Computed values

With r2SCAN+rVV10 on rev-vdW-DF2 geometries, we obtain for an ordered monolayer of the thiol C12H23F3S (R-SH → RS* + ½ H2, R = 12,12,12-trifluorododecyl) on clean aluminum (111) surface (4.84 molecules per nm², 1 per cell) (remark: not checked against measurements; a thicker slab binds a little more weakly) a reaction energy per molecule relative to the uncoated surface and gas-phase molecules (negative = favorable) of -2.09 eV. Calculations on an ordered monolayer of the phosphonic acid C11H23O3P (R-PO(OH)2 → RPO3H* + ½ H2, R = undec-10-enyl) on clean platinum (111) surface (4.28 molecules per nm², 2 per cell) with BEEF-vdW on rev-vdW-DF2 geometries (remark: not checked against measurements) yield a reaction energy per molecule relative to the uncoated surface and gas-phase molecules (negative = favorable) of -0.86 eV and a substrate work function before coating of 5.92 eV. Calculations on an ordered monolayer of the sulfonic acid C6H6O3S (R-SO3H → RSO3* + H*, R = phenyl, H* on a surface anion) on bare tetragonal SrTiO3(001), TiO2-ended (2.2 molecules per nm², 2 per cell) with BEEF-vdW on rev-vdW-DF2 geometries (remark: not checked against measurements) yield a reaction energy per molecule relative to the uncoated surface and gas-phase molecules (negative = favorable) of -2.44 eV. Calculations on an ordered monolayer of the carboxylic acid C8H8O2 (R-COOH → RCOO* + H*, R = benzyl, H* on a surface anion) on bare TiO₂(110) in the rutile structure (3.49 molecules per nm², 2 per cell) with r2SCAN+rVV10 on rev-vdW-DF2 geometries (remark: not checked against measurements; sensitive to the slab's thickness) yield a reaction energy per molecule relative to the uncoated surface and gas-phase molecules (negative = favorable) of -2.24 eV. Calculations on an ordered monolayer of the carboxylic acid C12H22O2 (R-COOH → RCOO* + ½ H2, R = undec-10-enyl) on clean rhodium (111) surface (4.02 molecules per nm², 1 per cell) with r2SCAN+rVV10 on rev-vdW-DF2 geometries (remark: not checked against measurements) yield a reaction energy per molecule relative to the uncoated surface and gas-phase molecules (negative = favorable) of -1.86 eV and a substrate work function before coating of 5.24 eV. With optB88-vdW on rev-vdW-DF2 geometries, we obtain for an ordered monolayer of the carboxylic acid C13H26O2 (R-COOH → RCOO* + H*, R = dodecyl, H* on a surface anion) on bare SnO₂(110) in the rutile structure (2.33 molecules per nm², 1 per cell) (remark: not checked against measurements; sensitive to the slab's thickness) a reaction energy per molecule relative to the uncoated surface and gas-phase molecules (negative = favorable) of -3.87 eV. Calculations on an ordered monolayer of the amine C10H6F17N (R-NH2 → RNH2*, R = 1H,1H,2H,2H-perfluorodecyl) on clean palladium (111) surface (3.05 molecules per nm², 1 per cell) with BEEF-vdW on rev-vdW-DF2 geometries (remark: not checked against measurements; r2SCAN+rVV10's magnetism here may be an artefact) yield a reaction energy per molecule relative to the uncoated surface and gas-phase molecules (negative = favorable) of -1.23 eV and a substrate work function before coating of 5.48 eV. Calculations on an ordered monolayer of the thiol C12H26S (R-SH → RS* + ½ H2, R = dodecyl) on bare CoSi2(111), ending in a Si-Co-Si trilayer (4.1 molecules per nm², 2 per cell) with BEEF-vdW on rev-vdW-DF2 geometries (remark: not checked against measurements) yield a reaction energy per molecule relative to the uncoated surface and gas-phase molecules (negative = favorable) of -1.69 eV and a substrate work function before coating of 5.37 eV. Calculations on an ordered monolayer of the amine C4H11N (R-NH2 → RNH2*, R = butyl) on clean nickel (111) surface (3.85 molecules per nm², 1 per cell) with r2SCAN+rVV10 on rev-vdW-DF2 geometries (remark: not checked against measurements) yield a reaction energy per molecule relative to the uncoated surface and gas-phase molecules (negative = favorable) of -1.21 eV and a substrate work function before coating of 5.01 eV. With r2SCAN+rVV10 on rev-vdW-DF2 geometries, we obtain for an ordered monolayer of the thiol C2H6S (R-SH → RS* + ½ H2, R = ethyl) on bare NiAl(110) surface (4.33 molecules per nm², 1 per cell) (remark: not checked against measurements) a reaction energy per molecule relative to the uncoated surface and gas-phase molecules (negative = favorable) of -1.30 eV and a substrate work function before coating of 4.86 eV. Calculations on an ordered monolayer of the alcohol C10H5F17O (R-OH → RO* + ½ H2, R = 1H,1H,2H,2H-perfluorodecyl) on clean iridium (111) surface (2.24 molecules per nm², 1 per cell) with rev-vdW-DF2 (remark: not checked against measurements; a thicker slab probably binds a little more strongly) yield a reaction energy per molecule relative to the uncoated surface and gas-phase molecules (negative = favorable) of -0.56 eV and a reaction energy per unit area relative to the uncoated surface and gas-phase molecules (negative = favorable) of -1.3 eV/nm². Calculations on an ordered monolayer of the alcohol C12H26O (R-OH → RO* + ½ H2, R = dodecyl) on clean copper (100) surface (5.26 molecules per nm², 2 per cell) with rev-vdW-DF2 (remark: not checked against measurements) yield a reaction energy per molecule relative to the uncoated surface and gas-phase molecules (negative = favorable) of -1.36 eV, a reaction energy per unit area relative to the uncoated surface and gas-phase molecules (negative = favorable) of -7.2 eV/nm² and a substrate work function before coating of 4.82 eV. Calculations on an ordered monolayer of the sulfonic acid C10H5F17O3S (R-SO3H → RSO3* + H*, R = 1H,1H,2H,2H-perfluorodecyl, H* on a surface anion) on bare α-Al2O3(1-102) (2.05 molecules per nm², 1 per cell) with r2SCAN+rVV10 on rev-vdW-DF2 geometries (remark: not checked against measurements) yield a reaction energy per molecule relative to the uncoated surface and gas-phase molecules (negative = favorable) of -4.49 eV. With optB88-vdW on rev-vdW-DF2 geometries, we obtain for an ordered monolayer of the aminosilane C6H17NSi (O-H* + R-SiMe2(NMe2) → O-SiMe2R* + HNMe2, R = ethyl) on hexagonal 4H-SiC(0001) with one OH per top-layer Si (2.44 molecules per nm², 1 per cell) (remark: not checked against measurements; on the hexagonally stacked one of this polytype's two terraces) a reaction energy per molecule relative to the uncoated surface and gas-phase molecules (negative = favorable) of -0.41 eV. Calculations on an ordered monolayer of the sulfonic acid C4H10O3S (R-SO3H → RSO3* + H*, R = butyl, H* on a surface anion) on bare monoclinic ZrO₂(001) substrate (2.48 molecules per nm², 2 per cell) with r2SCAN+rVV10 on rev-vdW-DF2 geometries (remark: not checked against measurements; the surface may rebuild to a lower form; includes a rearrangement of the surface) yield a reaction energy per molecule relative to the uncoated surface and gas-phase molecules (negative = favorable) of -3.37 eV. Calculations on an ordered monolayer of the alcohol C4H10O (R-OH → RO* + ½ H2, R = butyl) on clean molybdenum (110) surface (4.09 molecules per nm², 2 per cell) with rev-vdW-DF2 (remark: not checked against measurements) yield a reaction energy per molecule relative to the uncoated surface and gas-phase molecules (negative = favorable) of -1.96 eV, a reaction energy per unit area relative to the uncoated surface and gas-phase molecules (negative = favorable) of -8.0 eV/nm² and a substrate work function before coating of 4.85 eV.